{"compound": "orthorhombic Al3 Ru2 Ta3", "space_group": "Pmm2", "method": "PET-OMat-S (machine-learned potential)", "lowest optical phonon at the zone centre (negative if imaginary) [cm⁻¹]": -51.69}
{"compound": "trigonal Ba1 O3 Sr2", "space_group": "P-3m1", "system": "P3m1 configuration, 17% heteroatomic pairs", "method": "GGA-PBEsol", "energy relative to the P-3m1 order with 33% unlike pairs [meV/atom]": 0.609}
{"compound": "Pt1 Sn1 Te4", "system": "2D sheet", "method": "GGA-PBE", "mean in-plane Young's modulus of the sheet [N/m]": 51.91}
{"compound": "tetragonal As1 Br1 Na1 Y1", "space_group": "P4/mmm", "method": "GGA-PBEsol", "remark": "without LO-TO splitting", "highest zone-center phonon frequency [cm-1]": 187}